First-principles data

| crystal | case | functional | remark | result |
|---|---|---|---|---|
| isolated neutral N–Cs atom pair | screened-to-unscreened ratio of the internuclear potential, for the lowest state found | scalar-relativistic r2SCAN | not checked against measurements | screening function χ at an internuclear separation of 0.2 Å 0.256; screening function χ at an internuclear separation of 0.25 Å 0.198; screening function χ at an internuclear separation of 0.3 Å 0.156; screening function χ at an internuclear separation of 0.35 Å 0.127; screening function χ at an internuclear separation of 0.4 Å 0.105; screening function χ at an internuclear separation of 0.45 Å 0.0863 |
| isolated neutral Sr–Rh atom pair | screened-to-unscreened ratio of the internuclear potential, for the lowest state found | scalar-relativistic r2SCAN | not checked against measurements | screening function χ at an internuclear separation of 0.7 Å 0.0239; screening function χ at an internuclear separation of 0.8 Å 0.0167; screening function χ at an internuclear separation of 0.9 Å 0.0113; screening function χ at an internuclear separation of 1 Å 0.00757; screening function χ at an internuclear separation of 1.1 Å 0.00506; screening function χ at an internuclear separation of 1.2 Å 0.00337 |
| an isolated pair of neutral Ne and Kr atoms | lowest electronic state found, the interaction energy over the bare nuclei's repulsion | scalar-relativistic r2SCAN | this method missed its lab check on noble gases' repulsion below 80 eV | screening function χ at an internuclear separation of 0.15 Å 0.343; screening function χ at an internuclear separation of 0.2 Å 0.268; screening function χ at an internuclear separation of 0.25 Å 0.212; screening function χ at an internuclear separation of 0.3 Å 0.168; screening function χ at an internuclear separation of 0.35 Å 0.133; screening function χ at an internuclear separation of 0.4 Å 0.107 |
| an isolated pair of neutral Au and Bi atoms | lowest electronic state found, the interaction energy over the bare nuclei's repulsion | scalar-relativistic r2SCAN | not checked against measurements | screening function χ at an internuclear separation of 0.45 Å 0.0402; screening function χ at an internuclear separation of 0.5 Å 0.0312; screening function χ at an internuclear separation of 0.6 Å 0.0199; screening function χ at an internuclear separation of 0.7 Å 0.0133; screening function χ at an internuclear separation of 0.8 Å 0.00902; screening function χ at an internuclear separation of 0.9 Å 0.00622 |
| isolated neutral Se–I atom pair | screened-to-unscreened ratio of the internuclear potential, for the lowest state found | scalar-relativistic r2SCAN | not checked against measurements | screening function χ at an internuclear separation of 1.3 Å 0.00324; screening function χ at an internuclear separation of 1.4 Å 0.00233; screening function χ at an internuclear separation of 1.5 Å 0.00163; screening function χ at an internuclear separation of 1.6 Å 0.00109; screening function χ at an internuclear separation of 1.8 Å 0.000397; screening function χ at an internuclear separation of 2 Å 2.77e-05 |
| isolated neutral As–Sb atom pair | screened-to-unscreened ratio of the internuclear potential, for the lowest state found | scalar-relativistic r2SCAN | not checked against measurements | screening function χ at an internuclear separation of 0.3 Å 0.125; screening function χ at an internuclear separation of 0.35 Å 0.0984; screening function χ at an internuclear separation of 0.4 Å 0.0795; screening function χ at an internuclear separation of 0.45 Å 0.0630; screening function χ at an internuclear separation of 0.5 Å 0.0503; screening function χ at an internuclear separation of 0.6 Å 0.0339 |
| isolated neutral Ca–Sc atom pair | screened-to-unscreened ratio of the internuclear potential, for the lowest state found | scalar-relativistic r2SCAN | not checked against measurements | screening function χ at an internuclear separation of 0.2 Å 0.269; screening function χ at an internuclear separation of 0.25 Å 0.214; screening function χ at an internuclear separation of 0.3 Å 0.169; screening function χ at an internuclear separation of 0.35 Å 0.135; screening function χ at an internuclear separation of 0.4 Å 0.109; screening function χ at an internuclear separation of 0.45 Å 0.0892 |
| isolated neutral Kr–Xe atom pair | screened-to-unscreened ratio of the internuclear potential, for the lowest state found | scalar-relativistic r2SCAN | this method missed its lab check on noble gases' repulsion below 80 eV | screening function χ at an internuclear separation of 3.5 Å 1.12e-05; screening function χ at an internuclear separation of 3.75 Å 3.4e-06 |
| isolated neutral S–Ba atom pair | screened-to-unscreened ratio of the internuclear potential, for the lowest state found | scalar-relativistic r2SCAN | not checked against measurements | screening function χ at an internuclear separation of 2 Å -0.000271; screening function χ at an internuclear separation of 2.2 Å -0.000695 |
| isolated neutral Na–W atom pair | screened-to-unscreened ratio of the internuclear potential, for the lowest state found | scalar-relativistic r2SCAN | not checked against measurements | screening function χ at an internuclear separation of 0.25 Å 0.166; screening function χ at an internuclear separation of 0.3 Å 0.127; screening function χ at an internuclear separation of 0.35 Å 0.0983; screening function χ at an internuclear separation of 0.4 Å 0.0778; screening function χ at an internuclear separation of 0.45 Å 0.0625; screening function χ at an internuclear separation of 0.5 Å 0.0505 |
| isolated neutral S–Cr atom pair | screened-to-unscreened ratio of the internuclear potential, for the lowest state found | scalar-relativistic r2SCAN | not checked against measurements | screening function χ at an internuclear separation of 0.5 Å 0.0727; screening function χ at an internuclear separation of 0.6 Å 0.0514; screening function χ at an internuclear separation of 0.7 Å 0.0368; screening function χ at an internuclear separation of 0.8 Å 0.0251; screening function χ at an internuclear separation of 0.9 Å 0.0169; screening function χ at an internuclear separation of 1 Å 0.0115 |
| isolated neutral Co–Pd atom pair | screened-to-unscreened ratio of the internuclear potential, for the lowest state found | scalar-relativistic r2SCAN | not checked against measurements | screening function χ at an internuclear separation of 0.3 Å 0.133; screening function χ at an internuclear separation of 0.35 Å 0.104; screening function χ at an internuclear separation of 0.4 Å 0.0828; screening function χ at an internuclear separation of 0.45 Å 0.0667; screening function χ at an internuclear separation of 0.5 Å 0.0545; screening function χ at an internuclear separation of 0.6 Å 0.0345 |
| isolated neutral Kr–W atom pair | screened-to-unscreened ratio of the internuclear potential, for the lowest state found | scalar-relativistic r2SCAN | not checked against measurements; lacks spin-orbit coupling, which matters here | screening function χ at an internuclear separation of 3 Å 7.54e-06; screening function χ at an internuclear separation of 3.25 Å 1.64e-06 |
| isolated neutral Lu–W atom pair | screened-to-unscreened ratio of the internuclear potential, for the lowest state found | scalar-relativistic r2SCAN | not checked against measurements; lacks spin-orbit coupling, which matters here | screening function χ at an internuclear separation of 1.1 Å 0.00223; screening function χ at an internuclear separation of 1.2 Å 0.00148; screening function χ at an internuclear separation of 1.3 Å 0.000982; screening function χ at an internuclear separation of 1.4 Å 0.000639; screening function χ at an internuclear separation of 1.5 Å 0.000405; screening function χ at an internuclear separation of 1.6 Å 0.000249 |
| isolated neutral F–Ca atom pair | screened-to-unscreened ratio of the internuclear potential, for the lowest state found | scalar-relativistic r2SCAN | not checked against measurements | screening function χ at an internuclear separation of 0.4 Å 0.130; screening function χ at an internuclear separation of 0.45 Å 0.110; screening function χ at an internuclear separation of 0.5 Å 0.0909; screening function χ at an internuclear separation of 0.6 Å 0.0596; screening function χ at an internuclear separation of 0.7 Å 0.0387; screening function χ at an internuclear separation of 0.8 Å 0.0255 |
| an isolated pair of neutral H and Re atoms | lowest electronic state found, the interaction energy over the bare nuclei's repulsion | scalar-relativistic r2SCAN | not checked against measurements | screening function χ at an internuclear separation of 0.3 Å 0.140; screening function χ at an internuclear separation of 0.35 Å 0.112; screening function χ at an internuclear separation of 0.4 Å 0.0912 |
| isolated neutral S–S diatomic system | screened-to-unscreened ratio of the internuclear potential, for the lowest state found | scalar-relativistic r2SCAN | not checked against measurements | screening function χ at an internuclear separation of 0.15 Å 0.377; screening function χ at an internuclear separation of 0.2 Å 0.290; screening function χ at an internuclear separation of 0.25 Å 0.228; screening function χ at an internuclear separation of 0.3 Å 0.186; screening function χ at an internuclear separation of 0.35 Å 0.157; screening function χ at an internuclear separation of 0.4 Å 0.131 |
| isolated neutral K–Kr atom pair | screened-to-unscreened ratio of the internuclear potential, for the lowest state found | scalar-relativistic r2SCAN | not checked against measurements | screening function χ at an internuclear separation of 1.2 Å 0.00838; screening function χ at an internuclear separation of 1.3 Å 0.00662; screening function χ at an internuclear separation of 1.4 Å 0.00526; screening function χ at an internuclear separation of 1.5 Å 0.00414; screening function χ at an internuclear separation of 1.6 Å 0.00325; screening function χ at an internuclear separation of 1.8 Å 0.00196 |
| isolated neutral Zn–Lu atom pair | screened-to-unscreened ratio of the internuclear potential, for the lowest state found | scalar-relativistic r2SCAN | not checked against measurements | screening function χ at an internuclear separation of 0.8 Å 0.0109; screening function χ at an internuclear separation of 0.9 Å 0.00730; screening function χ at an internuclear separation of 1 Å 0.00501; screening function χ at an internuclear separation of 1.1 Å 0.00348; screening function χ at an internuclear separation of 1.2 Å 0.00243; screening function χ at an internuclear separation of 1.3 Å 0.00170 |
| isolated neutral Ne–Mn atom pair | screened-to-unscreened ratio of the internuclear potential, for the lowest state found | scalar-relativistic r2SCAN | not checked against measurements | screening function χ at an internuclear separation of 0.4 Å 0.114; screening function χ at an internuclear separation of 0.45 Å 0.0895; screening function χ at an internuclear separation of 0.5 Å 0.0710; screening function χ at an internuclear separation of 0.6 Å 0.0466; screening function χ at an internuclear separation of 0.7 Å 0.0325; screening function χ at an internuclear separation of 0.8 Å 0.0240 |
| isolated neutral Be–Cs atom pair | screened-to-unscreened ratio of the internuclear potential, for the lowest state found | scalar-relativistic r2SCAN | not checked against measurements | screening function χ at an internuclear separation of 2.6 Å 0.000306; screening function χ at an internuclear separation of 2.8 Å 8.22e-05; screening function χ at an internuclear separation of 3 Å -3.56e-05; screening function χ at an internuclear separation of 3.25 Å -0.000241 |
| isolated neutral Te–Xe atom pair | screened-to-unscreened ratio of the internuclear potential, for the lowest state found | scalar-relativistic r2SCAN | not checked against measurements | screening function χ at an internuclear separation of 1.4 Å 0.00262; screening function χ at an internuclear separation of 1.5 Å 0.00198; screening function χ at an internuclear separation of 1.6 Å 0.00148; screening function χ at an internuclear separation of 1.8 Å 0.000804; screening function χ at an internuclear separation of 2 Å 0.000419; screening function χ at an internuclear separation of 2.2 Å 0.000212 |
| isolated neutral Ni–Ba atom pair | screened-to-unscreened ratio of the internuclear potential, for the lowest state found | scalar-relativistic r2SCAN | not checked against measurements | screening function χ at an internuclear separation of 0.3 Å 0.125; screening function χ at an internuclear separation of 0.35 Å 0.0977; screening function χ at an internuclear separation of 0.4 Å 0.0783; screening function χ at an internuclear separation of 0.45 Å 0.0621; screening function χ at an internuclear separation of 0.5 Å 0.0492; screening function χ at an internuclear separation of 0.6 Å 0.0322 |
| isolated neutral Mn–Kr atom pair | screened-to-unscreened ratio of the internuclear potential, for the lowest state found | scalar-relativistic r2SCAN | not checked against measurements | screening function χ at an internuclear separation of 2 Å 0.000419; screening function χ at an internuclear separation of 2.2 Å 0.000251; screening function χ at an internuclear separation of 2.4 Å 0.000161; screening function χ at an internuclear separation of 2.6 Å 0.000109; screening function χ at an internuclear separation of 2.8 Å 7.6e-05; screening function χ at an internuclear separation of 3 Å 5.26e-05 |